amorphous InGaZnO4 (cooled at 3 K/ps), O atom (bonded to 2 In, 1 Ga and 1 Zn; 2.85 Å from the defect) at an O vacancy holding two H (charge 0; as two H on metals; the missing O was bonded to 2 In and 1 Ga; nearest metals Ga at 1.9 Å, In at 2.0 Å, In at 2.5 Å, Zn at 3.1 Å and Ga at 3.4 Å); HSE06 on r²SCAN geometries (remark: such values missed their lab check; a learned potential made the glass); quadrupole coupling C_Q of ¹⁷O 4.49 MHz